Relaxed structures from a DFT study of Bi on Mg's site in MgZnSe2 (P-4m2)

They can include metastable forms and reference structures, such as a clean host or a free molecule. Learned potentials proposed many of the starting structures, and made any amorphous part.

A periodic cell (BiMg11Se24Zn12, charge +3), relaxed in r2SCAN+rVV10 with forces of up to 0.11 eV/Å left:
48
Lattice="-4.0806 -8.1612 -5.8158 4.0806 -8.1612 5.8158 -8.1612 4.0806 5.8158" pbc="T T T"
Zn -6.238 -6.161 -2.837
Se -6.114 -4.088 -1.565
Se -2.077 -4.112 -1.554
Se -2.08 -12.207 -1.531
Se -6.109 -8.178 -1.516
Se -2.042 -8.166 -1.493
Mg -4.122 -12.195 -0.005
Mg -4.085 -8.167 0.032
Mg -4.102 -4.121 0.005
Mg -8.052 -4.097 0.08
Se -0.016 -10.198 1.547
Se -8.125 -6.151 1.52
Se -4.086 -6.132 1.526
Se -0.011 -6.13 1.548
Se -4.105 -2.067 1.497
Se -8.126 -2.022 1.499
Se 0.006 -14.21 1.6
Se -4.087 -10.209 1.556
Se 0.005 -2.122 1.587
Zn -6.141 -10.045 2.842
Zn -2.055 -10.187 2.916
Zn -6.096 -6.102 2.919
Zn -2.072 -6.118 2.892
Zn -6.115 -2.072 2.916
Zn -10.055 -6.076 2.96
Zn -10.045 -2.092 2.961
Zn -2.185 -2.027 2.959
Se -6.008 -12.238 4.207
Se 1.911 -8.161 4.208
Se -2.026 -4.076 4.249
Se -6.1 -8.131 4.31
Se -2.005 -8.149 4.265
Se -6.126 -4.082 4.289
Se -6.106 -0.029 4.29
Mg -8.162 -8.065 5.744
Mg -8.163 -0.107 5.734
Mg -4.046 -8.148 5.798
Mg -8.132 -4.083 5.823
Mg -4.076 -4.069 5.766
Mg -4.075 -0.016 5.814
Mg -0.109 -8.149 5.918
Se -4.072 -6.1 7.313
Se -4.079 -2.058 7.332
Se -0.027 -6.067 7.351
Zn -6.101 -6.239 8.627
Zn -6.103 -1.913 8.643
Zn -2.079 -6.25 8.676
Bi -4.079 -4.084 11.602

A periodic cell (BiMg11Se24Zn12, charge +1), relaxed in r2SCAN+rVV10:
48
Lattice="-4.0806 -8.1612 -5.8158 4.0806 -8.1612 5.8158 -8.1612 4.0806 5.8158" pbc="T T T"
Zn -6.192 -6.09 -2.828
Se -2.033 -12.257 -1.505
Se -6.114 -8.152 -1.514
Se -2.033 -8.145 -1.516
Se -6.115 -4.039 -1.497
Se -2.028 -4.033 -1.486
Bi 0.006 -16.292 0.016
Mg -8.153 -8.153 0.003
Mg -4.07 -8.141 0
Mg -4.076 -4.077 0.02
Mg -8.108 -4.061 0.059
Se -4.055 -10.19 1.495
Se -0.021 -10.17 1.523
Se -8.16 -6.121 1.531
Se -4.086 -6.115 1.525
Se -0.023 -6.111 1.522
Se -8.163 -2.011 1.541
Se -4.087 -2.037 1.534
Se 0.003 -14.063 1.685
Se -0.001 -2.203 1.676
Zn -6.097 -10.128 2.836
Zn -2.051 -10.182 2.913
Zn -6.113 -6.109 2.907
Zn -2.06 -6.11 2.906
Zn -6.121 -2.046 2.918
Zn -10.129 -6.122 2.978
Zn -2.115 -2.051 2.978
Zn -10.129 -2.002 2.99
Se -5.934 -12.234 4.15
Se 1.866 -8.15 4.154
Se -6.125 -8.153 4.282
Se -2.071 -8.147 4.283
Se -6.13 -4.079 4.291
Se -2.057 -4.096 4.316
Se -6.104 0.001 4.291
Mg -4.096 -8.155 5.808
Mg -0.072 -8.173 5.832
Mg -8.152 -8.081 5.79
Mg -8.154 -4.059 5.819
Mg -4.102 -4.084 5.815
Mg -0.007 -4.076 5.812
Mg -8.137 -0.035 5.795
Se -4.079 -6.12 7.335
Se 0.023 -6.126 7.319
Se -4.077 -2.039 7.328
Zn -6.129 -6.173 8.661
Zn -2.024 -6.189 8.664
Zn -6.127 -1.968 8.655

A periodic cell (BiMg11Se24Zn12, charge -1), relaxed in r2SCAN+rVV10 with forces of up to 0.12 eV/Å left:
48
Lattice="-4.0806 -8.1612 -5.8158 4.0806 -8.1612 5.8158 -8.1612 4.0806 5.8158" pbc="T T T"
Zn -6.266 -6.03 -2.813
Se -1.998 -12.3 -1.507
Se -6.124 -8.145 -1.532
Se -1.999 -8.146 -1.512
Se -2.031 -4.011 -1.471
Se -6.245 -4.028 -1.385
Mg 0.013 -8.164 0.022
Mg -8.152 -8.136 -0.005
Mg -4.057 -8.115 -0.041
Mg -4.106 -4.069 -0.007
Mg -8.415 -4.062 0.149
Bi -11.5 -4.024 0.461
Se -4.052 -10.167 1.429
Se -0.068 -10.207 1.496
Se -4.059 -6.11 1.528
Se -0.016 -6.114 1.492
Se -4.072 -2.03 1.527
Se -8.083 -6.161 1.573
Se -8.106 -1.979 1.588
Se 0.006 -2.311 1.783
Se -0.04 -13.937 1.851
Zn -6.137 -10.165 2.74
Zn -2.084 -10.248 2.918
Zn 1.948 -10.168 2.898
Zn 1.993 -6.177 2.918
Zn -10.109 -6.124 2.95
Zn -6.064 -6.143 2.945
Zn -2.018 -6.132 2.9
Zn -6.075 -2.009 2.932
Zn -2.11 -2.07 2.967
Zn -10.133 -2.003 2.964
Se -5.853 -12.269 3.884
Se 2.049 -8.184 4.196
Se -6.106 -8.227 4.275
Se -2.033 -8.179 4.261
Se -6.114 -4.078 4.295
Se -2.065 -4.123 4.334
Se -6.107 0.051 4.287
Mg 0.081 -8.208 5.705
Mg -8.148 -8.164 5.804
Mg -4.055 -8.199 5.78
Mg -4.098 -4.106 5.843
Mg 0.028 -4.097 5.794
Mg -8.154 0.007 5.798
Se 0.019 -6.185 7.25
Se -4.166 -6.177 7.286
Se -4.135 -2.024 7.283
Zn -2.08 -6.2 8.539

A periodic cell (BiMg11Se24Zn12, atomic moments summing to 0.7 μB), relaxed in r2SCAN+rVV10 with forces of up to 0.17 eV/Å left:
48
Lattice="-4.0806 -8.1612 -5.8158 4.0806 -8.1612 5.8158 -8.1612 4.0806 5.8158" pbc="T T T"
Zn -1.982 -10.25 -2.817
Zn -6.25 -6.057 -2.813
Zn -1.992 -6.031 -2.811
Se -2.001 -12.301 -1.485
Se -6.133 -8.148 -1.523
Se -2.026 -8.14 -1.54
Se -6.152 -4.025 -1.45
Se -2.022 -4.006 -1.45
Mg -0.002 -8.157 0.004
Mg -4.065 -8.123 -0.035
Mg -8.233 -4.065 0.025
Mg -4.086 -4.076 0.025
Bi -11.651 -4.056 0.404
Se -4.027 -10.171 1.447
Se -0.005 -10.172 1.529
Se -8.173 -6.125 1.53
Se -4.075 -6.121 1.532
Se 0.007 -6.146 1.539
Se -8.189 -2.017 1.538
Se -4.106 -2.031 1.532
Se -0.041 -13.946 1.799
Se -0.037 -2.331 1.785
Zn -6.102 -10.137 2.753
Zn -2.044 -10.202 2.905
Zn 2.028 -10.175 2.91
Zn 2.05 -6.166 2.921
Zn -6.12 -6.126 2.898
Zn -2.032 -6.133 2.909
Zn -6.14 -2.036 2.901
Zn -2.163 -2.077 3
Se -5.867 -12.26 3.935
Se -6.113 -8.189 4.253
Se -2.016 -8.17 4.282
Se 2.114 -8.178 4.263
Se -6.139 -4.083 4.272
Se -2.071 -4.127 4.339
Se -6.129 0.017 4.269
Mg 0.079 -8.205 5.741
Mg -4.067 -8.189 5.77
Mg -8.126 -8.097 5.804
Mg -4.119 -4.102 5.823
Mg 0.012 -4.093 5.806
Mg -8.138 -0.052 5.819
Mg -4.097 0.017 5.803
Se -4.128 -6.166 7.293
Se 0.032 -6.174 7.268
Se -4.105 -2.03 7.294
Zn -2.049 -6.216 8.561

A periodic cell (BiMg11Se24Zn12, charge +2, atomic moments summing to 0.7 μB), relaxed in r2SCAN+rVV10:
48
Lattice="-4.0806 -8.1612 -5.8158 4.0806 -8.1612 5.8158 -8.1612 4.0806 5.8158" pbc="T T T"
Zn -6.216 -6.137 -2.843
Se -2.062 -12.236 -1.52
Se -6.113 -8.172 -1.521
Se -2.036 -8.162 -1.507
Se -6.114 -4.074 -1.542
Se -2.056 -4.085 -1.529
Mg -4.078 -8.156 0.012
Mg -4.091 -4.105 0.006
Mg -8.074 -4.086 0.066
Se -4.073 -10.2 1.523
Se -0.019 -10.194 1.531
Se -8.139 -6.141 1.523
Se -4.087 -6.126 1.522
Se -0.017 -6.127 1.531
Se -4.094 -2.056 1.508
Se -8.141 -2.023 1.514
Se 0.005 -14.152 1.633
Se 0.005 -2.175 1.627
Zn -6.118 -10.085 2.841
Zn -2.054 -10.188 2.913
Zn -6.102 -6.107 2.914
Zn -2.066 -6.119 2.895
Zn -6.114 -2.063 2.913
Zn -10.088 -6.104 2.963
Zn -10.085 -2.06 2.963
Zn -2.149 -2.046 2.959
Se -5.962 -12.239 4.175
Se 1.885 -8.163 4.17
Se -2.042 -8.153 4.272
Se -6.115 -8.144 4.298
Se -6.125 -4.082 4.289
Se -2.044 -4.09 4.279
Se -6.105 -0.018 4.288
Mg -4.071 -8.155 5.801
Mg -8.162 -8.084 5.765
Mg -8.142 -4.079 5.818
Mg -4.087 -4.077 5.791
Mg -0.029 -4.056 5.811
Mg -8.153 -0.081 5.757
Mg -4.073 -0.009 5.814
Mg -0.09 -8.166 5.866
Se -4.075 -6.114 7.322
Se -0.004 -6.102 7.328
Se -4.077 -2.05 7.331
Zn -6.116 -6.216 8.639
Zn -6.116 -1.943 8.647
Zn -2.052 -6.223 8.669
Bi -4.078 -4.082 11.613

A periodic cell (BiMg11Se24Zn12, charge -1), relaxed in r2SCAN+rVV10 with forces of up to 0.12 eV/Å left:
48
Lattice="-4.0806 -8.1612 -5.8158 4.0806 -8.1612 5.8158 -8.1612 4.0806 5.8158" pbc="T T T"
Zn -6.238 -6.059 -2.841
Zn -2.013 -5.995 -2.786
Se -1.972 -12.157 -1.586
Se -6.138 -8.168 -1.55
Se -2.012 -8.078 -1.484
Se -2.066 -3.948 -1.461
Se -6.216 -4.053 -1.424
Mg -4.014 -12.241 -0.09
Mg 0.006 -8.218 0.028
Mg -4.082 -8.133 -0.037
Mg -4.126 -4.065 0.019
Mg -0.027 -4.143 -0.018
Mg -8.347 -4.108 0.122
Bi -11.554 -4.231 0.519
Se -4.052 -10.188 1.432
Se -0.046 -10.252 1.514
Se -8.001 -6.185 1.542
Se -0.013 -6.175 1.495
Se -4.042 -6.118 1.523
Se -4.157 -2.014 1.53
Se -8.187 -2.018 1.584
Se -0.022 -14.038 1.77
Se -0.116 -2.502 1.871
Zn -10.138 -5.842 2.702
Zn -6.125 -10.162 2.757
Zn -2.078 -10.247 2.912
Zn 1.975 -10.099 2.907
Zn -2.013 -6.145 2.904
Zn 1.994 -6.079 2.933
Zn -6.156 -2.025 2.939
Zn -6.023 -6.159 2.955
Zn -2.219 -2.112 2.987
Se -5.873 -12.26 3.949
Se 2.057 -8.103 4.207
Se -6.087 -8.228 4.287
Se -2.03 -8.194 4.271
Se -6.125 -4.093 4.3
Se -6.133 0.043 4.293
Se -2.101 -4.159 4.365
Mg 0.082 -8.187 5.713
Mg -8.166 -8.189 5.769
Mg -4.049 -8.215 5.8
Mg -4.079 -0.002 5.799
Mg -4.123 -4.119 5.869
Se 0.028 -6.149 7.24
Se -4.142 -6.19 7.312
Se -4.121 -2.03 7.296
Zn -2.046 -6.185 8.562

A periodic cell (BiMg11Se24Zn12, charge -1), relaxed in r2SCAN+rVV10 with forces of up to 0.20 eV/Å left:
48
Lattice="-4.0806 -8.1612 -5.8158 4.0806 -8.1612 5.8158 -8.1612 4.0806 5.8158" pbc="T T T"
Zn -6.299 -6.004 -2.788
Se -2.006 -12.328 -1.501
Se -6.136 -8.129 -1.526
Se -2.01 -8.138 -1.511
Se -2.041 -3.993 -1.459
Se -6.299 -4.001 -1.364
Mg -8.172 -8.118 -0.012
Mg -4.067 -8.116 -0.039
Mg 0.009 -8.13 0.011
Mg -4.136 -4.061 -0.016
Mg -8.486 -4.043 0.16
Bi -11.539 -3.926 0.487
Se -4.066 -10.171 1.431
Se -0.088 -10.179 1.476
Se -4.081 -6.104 1.52
Se -0.028 -6.079 1.477
Se -4.069 -2.022 1.521
Se -8.125 -6.148 1.577
Se -8.111 -1.964 1.588
Se 0.024 -2.25 1.778
Se -0.058 -13.849 1.927
Zn -6.154 -10.182 2.736
Zn -2.093 -10.242 2.915
Zn 1.937 -10.188 2.858
Zn -6.092 -6.15 2.931
Zn 1.987 -6.192 2.884
Zn -2.032 -6.114 2.883
Zn -6.075 -2.002 2.921
Zn -10.114 -6.158 3.009
Zn -10.126 -1.981 2.979
Zn -2.105 -2.049 2.964
Se -5.907 -12.289 3.876
Se -2.033 -8.163 4.245
Se 2.042 -8.203 4.155
Se -6.126 -8.235 4.265
Se -6.124 -4.078 4.276
Se -2.062 -4.108 4.319
Se -6.121 0.056 4.276
Mg 0.087 -8.206 5.688
Mg -8.154 -8.152 5.813
Mg -4.063 -8.209 5.753
Mg -4.105 -4.102 5.816
Mg 0.019 -4.101 5.797
Mg -8.158 0.055 5.798
Se -4.179 -6.183 7.247
Se 0.009 -6.188 7.247
Se -4.144 -2.019 7.259
Zn -2.1 -6.213 8.513

A periodic cell (BiMg23Se48Zn24, charge +1), relaxed in r2SCAN+rVV10:
96
Lattice="0 8.1612 11.6317 8.1612 -12.2419 0 8.1612 12.2419 0" pbc="T T T"
Bi 8.158 -12.228 0.008
Mg 4.092 -4.086 0.007
Mg 8.165 -4.055 0.006
Mg 12.238 -4.085 0.004
Mg 4.154 0.001 0.035
Mg 8.162 0.001 0.005
Mg 12.168 0 0.028
Mg 4.091 4.087 0.002
Se 8.165 -6.082 1.543
Se 4.09 -2.046 1.533
Se 8.166 -2.028 1.534
Se 12.243 -2.044 1.531
Se 4.089 2.049 1.53
Se 8.164 2.031 1.523
Se 12.243 2.049 1.526
Se 4.085 6.121 1.528
Se 8.165 6.085 1.534
Se 12.244 6.119 1.528
Se 8.167 -9.98 1.677
Se 8.168 10.004 1.67
Zn 6.117 -6.11 2.907
Zn 10.212 -6.107 2.908
Zn 6.135 -2.039 2.921
Zn 10.197 -2.037 2.919
Zn 6.137 2.036 2.913
Zn 10.193 2.038 2.907
Zn 6.121 6.108 2.907
Zn 10.208 6.107 2.907
Zn 2.122 2.076 2.981
Zn 14.211 2.078 2.978
Zn 6.052 10.18 2.984
Zn 10.281 10.179 2.983
Se 6.12 -4.077 4.293
Se 10.209 -4.074 4.294
Se 2.034 0.008 4.294
Se 6.119 0.001 4.292
Se 10.21 0.004 4.289
Se 14.295 0.01 4.292
Se 2.063 4.116 4.324
Se 6.132 4.07 4.286
Se 10.195 4.07 4.284
Se 14.269 4.115 4.325
Se 6.116 8.132 4.317
Se 10.21 8.132 4.316
Mg 8.163 -4.078 5.8
Mg 4.08 0.023 5.808
Mg 8.165 0.013 5.802
Mg 12.247 0.021 5.807
Mg 0.004 4.079 5.821
Mg 4.114 4.073 5.823
Mg 8.164 4.072 5.817
Mg 12.213 4.072 5.82
Mg 4.072 8.155 5.827
Mg 8.163 8.152 5.834
Mg 12.255 8.154 5.823
Mg 8.163 12.251 5.834
Se 8.164 -6.115 7.336
Se 8.165 -2.035 7.323
Se 8.165 2.034 7.345
Se 12.243 2.041 7.349
Se 4.114 6.109 7.338
Se 8.166 6.107 7.346
Se 12.215 6.109 7.331
Se 4.109 10.219 7.315
Se 8.163 10.205 7.336
Se 12.218 10.219 7.31
Se 8.164 14.291 7.35
Se 4.085 2.042 7.351
Zn 6.103 -1.956 8.643
Zn 10.224 -1.955 8.647
Zn 6.127 2.048 8.72
Zn 10.202 2.048 8.72
Zn 2.065 6.038 8.658
Zn 14.262 6.041 8.655
Zn 6.141 6.112 8.74
Zn 10.192 6.111 8.737
Zn 6.131 10.207 8.724
Zn 10.197 10.208 8.719
Zn 6.12 14.272 8.722
Zn 10.206 14.273 8.722
Se 2.23 8.166 9.959
Se 14.092 8.165 9.953
Se 6.118 0.003 10.106
Se 10.212 0.005 10.108
Se 2.052 4.073 10.112
Se 6.127 4.076 10.116
Se 10.204 4.076 10.115
Se 14.28 4.074 10.11
Se 6.142 8.164 10.099
Se 10.18 8.165 10.095
Se 6.124 12.24 10.107
Se 10.204 12.24 10.106
Mg 8.165 0.097 11.603
Mg 8.164 12.221 11.627
Mg 12.237 12.249 11.63
Mg 8.166 16.237 11.606

A periodic cell (BiMg23Se48Zn24, charge -1), relaxed in r2SCAN+rVV10:
96
Lattice="0 8.1612 11.6317 8.1612 -12.2419 0 8.1612 12.2419 0" pbc="T T T"
Mg 4.048 -4.096 0.001
Mg 8.134 -4.053 0.018
Mg 12.223 -4.076 0.004
Mg 3.785 -0.003 0.139
Bi 0.684 0.038 0.445
Se 8.134 -6.075 1.541
Se 8.159 -2.021 1.54
Se 12.223 -2.022 1.508
Se 8.168 2.033 1.506
Se 12.219 2.018 1.493
Se 4.053 6.128 1.531
Se 8.146 6.084 1.509
Se 12.21 6.11 1.529
Se 4.117 -2.103 1.571
Se 4.125 2.098 1.563
Se 8.161 -9.816 1.8
Se 8.159 9.876 1.755
Zn 6.086 -6.117 2.921
Zn 10.178 -6.114 2.933
Zn 6.138 -2.057 2.94
Zn 10.202 -2.033 2.903
Zn 10.194 2.037 2.888
Zn 6.156 2.07 2.904
Zn 14.197 2.086 2.933
Zn 6.109 6.123 2.891
Zn 10.172 6.115 2.925
Zn 6.047 10.16 2.942
Zn 2.115 2.075 2.969
Zn 10.264 10.173 2.965
Se 6.103 -4.094 4.317
Se 10.185 -4.065 4.303
Se 2.023 0.003 4.31
Se 6.098 0.02 4.278
Se 10.19 0.01 4.282
Se 14.295 0.008 4.255
Se 6.151 4.094 4.293
Se 10.152 4.061 4.285
Se 14.197 4.112 4.342
Se 6.077 8.12 4.33
Se 2.075 4.139 4.367
Se 10.211 8.102 4.354
Mg 8.148 -4.087 5.831
Mg 4.067 0.006 5.813
Mg 8.134 0.032 5.789
Mg 12.254 0.038 5.769
Mg 4.131 4.056 5.818
Mg 12.159 4.067 5.835
Mg 16.285 4.05 5.781
Mg 4.044 8.146 5.847
Mg 8.139 8.141 5.826
Mg 8.143 12.22 5.835
Mg 8.149 4.099 5.855
Mg 12.238 8.129 5.857
Se 8.07 -6.166 7.289
Se 8.084 -2.002 7.287
Se 12.214 2.027 7.349
Se 4.108 6.072 7.314
Se 12.152 6.086 7.338
Se 12.179 10.207 7.307
Se 4.1 10.254 7.272
Se 8.135 14.272 7.34
Se 4.077 2.03 7.353
Se 8.14 2.044 7.353
Se 8.101 6.126 7.388
Se 8.102 10.178 7.356
Zn 10.161 -1.978 8.571
Zn 1.985 6.036 8.572
Zn 6.043 -2.119 8.71
Zn 6.104 2.032 8.746
Zn 10.177 2.041 8.738
Zn 10.149 6.129 8.746
Zn 14.188 6.159 8.707
Zn 10.164 10.175 8.703
Zn 6.097 14.274 8.728
Zn 10.184 14.27 8.718
Zn 6.065 6.173 8.799
Zn 6.062 10.141 8.761
Se 2.259 8.152 9.709
Se 14.241 8.139 10.022
Se 6.088 -0.027 10.086
Se 10.178 -0.017 10.088
Se 2.015 4.079 10.081
Se 6.097 4.076 10.124
Se 10.172 4.076 10.126
Se 14.241 4.075 10.085
Se 10.155 8.162 10.118
Se 6.091 12.225 10.101
Se 10.183 12.226 10.089
Se 5.985 8.17 10.225
Mg 12.277 8.155 11.55
Mg 8.123 0.073 11.595
Mg 8.098 8.158 11.619
Mg 8.14 12.221 11.611
Mg 12.222 12.237 11.623
Mg 4.055 12.253 11.63
Mg 8.121 16.269 11.584

A periodic cell (BiMg23Se48Zn24, atomic moments summing to 0.7 μB), relaxed in r2SCAN+rVV10:
96
Lattice="0 8.1612 11.6317 8.1612 -12.2419 0 8.1612 12.2419 0" pbc="T T T"
Mg 8.156 -4.05 0.005
Mg 12.242 -4.085 0.002
Bi 0.577 0.011 0.412
Se 8.166 -6.069 1.54
Se 4.065 -2.051 1.523
Se 8.152 -2.019 1.527
Se 12.223 -2.034 1.515
Se 4.073 2.043 1.52
Se 8.157 2.032 1.517
Se 12.22 2.035 1.505
Se 4.084 6.117 1.523
Se 8.168 6.068 1.528
Se 12.233 6.123 1.519
Se 8.133 -9.856 1.76
Se 8.125 9.873 1.754
Zn 6.111 -6.108 2.9
Zn 10.212 -6.098 2.913
Zn 6.112 -2.037 2.898
Zn 10.19 -2.026 2.9
Zn 6.121 2.04 2.89
Zn 10.189 2.044 2.896
Zn 6.123 6.111 2.902
Zn 10.205 6.101 2.914
Zn 2.099 2.109 2.989
Zn 14.174 2.096 2.968
Zn 10.249 10.132 2.991
Zn 6.01 10.154 2.987
Se 6.116 -4.072 4.284
Se 10.202 -4.061 4.291
Se 2.03 -0.001 4.277
Se 6.1 0.007 4.273
Se 10.192 0.013 4.279
Se 14.294 0.011 4.267
Se 6.147 4.067 4.275
Se 10.192 4.066 4.293
Se 14.238 4.132 4.34
Se 6.094 8.107 4.343
Se 2.075 4.144 4.353
Se 10.233 8.095 4.355
Mg 8.157 -4.077 5.805
Mg 4.069 -0.005 5.809
Mg 8.141 0.022 5.788
Mg 12.249 0.041 5.774
Mg 4.136 4.052 5.813
Mg 8.164 4.079 5.821
Mg 12.202 4.096 5.849
Mg 16.309 4.071 5.808
Mg 4.054 8.143 5.844
Mg 8.159 8.143 5.832
Mg 8.162 12.237 5.818
Mg 12.274 8.143 5.856
Se 8.131 -6.132 7.313
Se 8.136 -2.015 7.299
Se 4.084 2.027 7.341
Se 8.158 2.041 7.342
Se 12.233 2.039 7.343
Se 4.14 6.073 7.313
Se 4.136 10.247 7.273
Se 8.167 10.196 7.336
Se 12.239 10.208 7.334
Se 8.158 14.278 7.339
Se 8.164 6.104 7.357
Se 12.232 6.115 7.371
Zn 10.217 -1.958 8.579
Zn 2.048 6.033 8.593
Zn 6.115 -2.074 8.73
Zn 6.12 2.038 8.724
Zn 10.197 2.047 8.724
Zn 6.136 6.127 8.75
Zn 10.195 6.123 8.742
Zn 14.273 6.154 8.746
Zn 6.127 10.189 8.72
Zn 10.208 10.19 8.717
Zn 6.115 14.275 8.719
Zn 10.202 14.271 8.716
Se 2.281 8.164 9.786
Se 6.113 -0.005 10.093
Se 10.204 -0.008 10.087
Se 2.036 4.079 10.089
Se 6.119 4.075 10.113
Se 10.195 4.077 10.12
Se 14.271 4.073 10.093
Se 6.14 8.167 10.127
Se 10.222 8.162 10.114
Se 14.334 8.167 10.095
Se 6.118 12.232 10.1
Se 10.203 12.235 10.097
Mg 8.154 0.099 11.59
Mg 4.072 4.077 11.626
Mg 4.061 8.157 11.623
Mg 8.181 8.166 11.625
Mg 12.303 8.159 11.593
Mg 4.079 12.242 11.625
Mg 8.162 12.216 11.616
Mg 12.241 12.246 11.625
Mg 8.148 16.231 11.593

A periodic cell (BiMg23Se48Zn24, charge +2, atomic moments summing to 0.7 μB), relaxed in r2SCAN+rVV10:
96
Lattice="0 8.1612 11.6317 8.1612 -12.2419 0 8.1612 12.2419 0" pbc="T T T"
Mg 8.16 -4.069 0.002
Mg 8.16 0.001 0.005
Mg 8.161 4.069 0.002
Mg 4.185 0.001 0.064
Mg 12.133 0.003 0.06
Se 8.162 -6.108 1.534
Se 4.107 -2.056 1.526
Se 12.218 -2.053 1.523
Se 8.162 -2.035 1.525
Se 8.163 2.035 1.524
Se 4.106 2.057 1.526
Se 12.222 2.056 1.526
Se 4.082 6.121 1.524
Se 8.162 6.107 1.534
Se 12.243 6.12 1.526
Se 8.163 -10.048 1.637
Se 8.161 10.058 1.635
Zn 6.115 -6.112 2.896
Zn 10.211 -6.109 2.893
Zn 6.149 -2.04 2.928
Zn 10.176 -2.039 2.926
Zn 6.15 2.041 2.929
Zn 10.177 2.039 2.926
Zn 6.115 6.104 2.901
Zn 10.209 6.104 2.9
Zn 2.163 2.049 2.982
Zn 14.164 2.047 2.984
Zn 5.999 10.194 2.983
Zn 10.324 10.193 2.983
Se 6.118 -4.085 4.287
Se 10.204 -4.084 4.287
Se 2.038 0.002 4.302
Se 6.119 -0.002 4.292
Se 10.207 -0.002 4.292
Se 14.286 0.001 4.304
Se 2.044 4.098 4.295
Se 6.123 4.08 4.289
Se 10.198 4.078 4.287
Se 14.281 4.096 4.297
Se 6.123 8.147 4.295
Se 10.196 8.145 4.293
Mg 8.16 -4.079 5.789
Mg 4.092 0.014 5.82
Mg 8.163 0.013 5.8
Mg 12.231 0.012 5.823
Mg 4.094 4.075 5.814
Mg 8.161 4.075 5.814
Mg 12.226 4.073 5.811
Mg 4.072 8.159 5.81
Mg 8.159 8.161 5.832
Mg 12.246 8.158 5.807
Mg 8.162 12.252 5.84
Mg 8.162 16.313 5.813
Se 8.161 -6.114 7.328
Se 8.163 -2.043 7.323
Se 4.08 2.044 7.341
Se 8.163 2.032 7.335
Se 12.245 2.044 7.341
Se 4.101 6.12 7.335
Se 8.16 6.112 7.339
Se 12.222 6.118 7.332
Se 4.102 10.202 7.331
Se 8.162 10.207 7.339
Se 12.223 10.204 7.328
Se 8.164 14.294 7.347
Zn 6.112 -1.921 8.638
Zn 10.214 -1.921 8.64
Zn 2.052 6.001 8.644
Zn 14.268 6.002 8.642
Zn 6.125 2.061 8.701
Zn 10.2 2.061 8.701
Zn 6.138 6.106 8.732
Zn 10.184 6.104 8.728
Zn 6.137 10.218 8.73
Zn 10.19 10.219 8.726
Zn 6.119 14.263 8.711
Zn 10.207 14.262 8.712
Se 2.21 8.161 9.987
Se 14.11 8.163 9.986
Se 6.106 0.017 10.102
Se 10.217 0.017 10.104
Se 2.057 4.065 10.108
Se 6.127 4.076 10.106
Se 10.195 4.075 10.106
Se 14.267 4.065 10.107
Se 6.133 8.164 10.089
Se 10.186 8.163 10.085
Se 6.127 12.244 10.107
Se 10.198 12.243 10.108
Bi 8.158 -4.075 11.616
Mg 8.16 0.098 11.57
Mg 4.101 4.066 11.63
Mg 12.222 4.068 11.628
Mg 4.097 12.256 11.629
Mg 12.227 12.255 11.629
Mg 8.161 16.227 11.574

A periodic cell (BiMg11Se24Zn12, charge +2, net moment 1 μB), relaxed in HSE06 with forces of up to 0.15 eV/Å left:
48
Lattice="-4.0806 -8.1612 -5.8158 4.0806 -8.1612 5.8158 -8.1612 4.0806 5.8158" pbc="T T T"
Zn -6.22 -6.133 -2.837
Se -2.059 -12.242 -1.515
Se -6.11 -8.171 -1.52
Se -2.038 -8.162 -1.51
Se -6.111 -4.074 -1.536
Se -2.052 -4.081 -1.521
Mg -4.077 -8.156 0.012
Mg -4.088 -4.103 0.007
Mg -8.067 -4.083 0.065
Se -4.072 -10.2 1.516
Se -0.017 -10.193 1.527
Se -8.145 -6.138 1.518
Se -4.086 -6.126 1.518
Se -0.017 -6.126 1.526
Se -4.09 -2.052 1.505
Se -8.146 -2.023 1.512
Se 0.003 -14.172 1.611
Se 0.005 -2.154 1.606
Zn -6.115 -10.084 2.836
Zn -2.054 -10.189 2.913
Zn -6.103 -6.108 2.911
Zn -2.066 -6.119 2.899
Zn -6.114 -2.06 2.911
Zn -10.087 -6.108 2.969
Zn -10.085 -2.055 2.968
Zn -2.151 -2.048 2.967
Se -5.986 -12.241 4.198
Se 1.912 -8.162 4.191
Se -2.047 -8.155 4.277
Se -6.119 -8.149 4.3
Se -6.126 -4.081 4.291
Se -2.044 -4.09 4.286
Se -6.105 -0.012 4.292
Mg -4.073 -8.153 5.8
Mg -8.163 -8.08 5.764
Mg -8.145 -4.079 5.816
Mg -4.087 -4.08 5.792
Mg -0.027 -4.059 5.81
Mg -8.154 -0.084 5.756
Mg -4.071 -0.01 5.814
Mg -0.094 -8.166 5.861
Se -4.077 -6.113 7.324
Se 0.002 -6.107 7.321
Se -4.077 -2.052 7.33
Zn -6.118 -6.221 8.637
Zn -6.12 -1.94 8.642
Zn -2.047 -6.226 8.66
Bi -4.079 -4.082 11.615

A periodic cell (BiMg11Se24Zn12, charge +1), relaxed in HSE06:
48
Lattice="-4.0806 -8.1612 -5.8158 4.0806 -8.1612 5.8158 -8.1612 4.0806 5.8158" pbc="T T T"
Zn -6.193 -6.09 -2.826
Se -2.034 -12.258 -1.5
Se -6.113 -8.152 -1.508
Se -2.033 -8.146 -1.511
Se -6.114 -4.039 -1.492
Se -2.029 -4.033 -1.481
Bi 0.007 -16.292 0.016
Mg -8.152 -8.154 0.003
Mg -4.07 -8.142 0
Mg -4.076 -4.077 0.02
Mg -8.107 -4.062 0.058
Se -4.054 -10.19 1.49
Se -0.023 -10.17 1.518
Se -8.161 -6.121 1.526
Se -4.085 -6.115 1.519
Se -0.025 -6.111 1.517
Se -8.164 -2.011 1.535
Se -4.086 -2.038 1.529
Se 0.002 -14.063 1.68
Se -0.002 -2.203 1.671
Zn -6.097 -10.127 2.835
Zn -2.051 -10.182 2.915
Zn -6.113 -6.108 2.905
Zn -2.06 -6.109 2.909
Zn -6.121 -2.045 2.917
Zn -10.13 -6.122 2.977
Zn -2.115 -2.051 2.98
Zn -10.129 -2.002 2.99
Se -5.933 -12.233 4.155
Se 1.865 -8.15 4.159
Se -6.124 -8.153 4.286
Se -2.07 -8.148 4.288
Se -6.129 -4.078 4.295
Se -2.056 -4.096 4.322
Se -6.103 0.002 4.296
Mg -4.094 -8.155 5.808
Mg -0.073 -8.174 5.832
Mg -8.152 -8.081 5.79
Mg -8.154 -4.059 5.819
Mg -4.1 -4.084 5.814
Mg -0.008 -4.076 5.813
Mg -8.136 -0.035 5.795
Se -4.08 -6.121 7.33
Se 0.024 -6.127 7.314
Se -4.078 -2.039 7.322
Zn -6.13 -6.173 8.661
Zn -2.024 -6.188 8.662
Zn -6.127 -1.968 8.655
